DFT results

2H-YCuO2 in #194 was studied in TASK, where its 50th-percentile optical transition energy equals 8.250 eV.
Within rMGGAC, SrPbPI in #25 is found to have a 50th-percentile optical transition energy of 4.701 eV.
MgTiF6 in P-31c was studied in DFT (r2SCAN), where its 50th-percentile optical transition energy equals 9.616 eV.
Within DFT (LDA), rhombohedral silver bismuth diselenide is found to have a 50th-percentile optical transition energy of 2.165 eV.
silicon(IV) sulfide in #164 (in the unit cell of SiSe2) was studied in HSE06+BSE, where its 50th-percentile optical transition energy equals 5.961 eV.
Within DFT-PBEsol, double perovskite tricalcium tungstate (ε_[100] = +1.2%, uniaxial) is found to have a 50th-percentile optical transition energy of 7.549 eV, an E(ε) − E(0) of 0.837 meV/atom and a σ_uniaxial (tensile > 0) of 1.968 GPa.
Within MVS, AgZn2GaO4 in Aem2 is found to have a 50th-percentile optical transition energy of 6.753 eV.
Ga7P2As3Sb2 in #8 (under 2 GPa pressure) was studied in DFT-PBEsol, where its 50th-percentile optical transition energy equals 3.670 eV.
Within rev-vdW-DF2, ZrSn4S4Se6 in #156 is found to have a 50th-percentile optical transition energy of 3.651 eV and a mh* (harmonic average over directions) of 0.650 m_e.
Mg2AsN3 in #36 (+1.12% [100]/[001] shear strain) was studied in DFT (r2SCAN), where its 50th-percentile optical transition energy equals 8.501 eV, its E(ε) − E(0) equals 0.428 meV/atom and its shear stress equals 0.971 GPa.
As4Se2S3 in C2/c (-1.2% uniaxial strain along [100]) was studied in MGGAC, where its 50th-percentile optical transition energy equals 4.883 eV.
Within HSE06+BSE, Fr2NaLiSe2 in #115 is found to have a 50th-percentile optical transition energy of 4.946 eV.
Within DFT (r2SCAN), InScB2N4 in #156 (in the unit cell of InAlB2N4) is found to have a 50th-percentile optical transition energy of 7.423 eV.
Within DFT (LDA), filled beta-cristobalite-type CsTaN2 is found to have a 50th-percentile optical transition energy of 4.521 eV, a Poisson's ratio (Hill) of 0.373, a longitudinal wave speed cL in a polycrystal of 4.874 km s⁻¹, a transverse acoustic velocity vT in polycrystalline form of 2.194 km s⁻¹ and a θD from elastic constants of 265.1 K.
Zn3HgSe2Te2 in #38 was studied in GAM, where its 50th-percentile optical transition energy equals 4.138 eV.
HfV2WO10 in #75 (under 5 GPa pressure) was studied in DFT-PBEsol, where its 50th-percentile optical transition energy equals 5.442 eV.
Within DFT (r2SCAN), Pb2LaNbO6 in C2/m is found to have a 50th-percentile optical transition energy of 6.227 eV.
CaSbO3 in R-3 (+4.5% shear strain between [11-20] and [0001]) was studied in mBEEF, where its 50th-percentile optical transition energy equals 6.188 eV, its E(ε) − E(0) equals 4.500 meV/atom and its shear stress equals 2.316 GPa.
HfZrTiSnS8 in #10 was studied in SOGGA11, where its 50th-percentile optical transition energy equals 3.717 eV.
FrRbK2Cl4 in #10 was studied in rSCAN, where its 50th-percentile optical transition energy equals 11.03 eV.
Rb2TeO2F4 in I4/m (-1.5% uniaxial strain along [100]) was studied in DFT (r2SCAN), where its 50th-percentile optical transition energy equals 12.83 eV.
ordered Hf0.25Zr0.75O2 in #89 was studied in DFT-PBEsol, where its 50th-percentile optical transition energy equals 8.250 eV.
Within optPBE-vdW, TeSe2 in #92 is found to have a 50th-percentile optical transition energy of 2.247 eV.
Within rev-vdW-DF2, CN2OSe2 in #19 is found to have a 50th-percentile optical transition energy of 4.908 eV.
Within DFT-PBEsol, K5H4Br in R-3m is found to have a 50th-percentile optical transition energy of 6.712 eV.
bismuth selenide chloride in #11 was studied in HSE06+BSE, where its 50th-percentile optical transition energy equals 3.935 eV.
Mg2LaTaO6 in #148 was studied in DFT (r2SCAN), where its 50th-percentile optical transition energy equals 8.843 eV.
Within DFT (r2SCAN), PbGeP2 in #122 is found to have a 50th-percentile optical transition energy of 2.481 eV.
Within DFT (r2SCAN), GeTiO3 in #99 is found to have a 50th-percentile optical transition energy of 6.686 eV.
Within DFT (r2SCAN), stannite Cu2ZnGeS4 in I-42m (+3% uniaxial strain along [001], other dimensions held) is found to have a 50th-percentile optical transition energy of 4.871 eV, an E(ε) − E(0) of 5.233 meV/atom and a σ_uniaxial (tensile > 0) of 3.237 GPa.
antimony sesquioxide in #12 was studied in OFR2, where its 50th-percentile optical transition energy equals 4.969 eV.
Within hybrid DFT (HSE06), KRbU2O6 in Fm-3m (+1% uniaxial strain along [111]) (remark: doubtful: the result may have an error that comes from the set-up or the analysis) is found to have a 50th-percentile optical transition energy of 10.37 eV.